First-principles data

1. C on Si's site with added H near the interface of nitrided SiO2 on 4H-SiC(11-20), 6.8 Å into the 4H-SiC from interface 1: HSE06 hybrid DFT (remark: one site in one model; the passivant doesn't stay bonded at the defect) spin-only total magnetic moment of the supercell, charge state +1 0.00 μ_B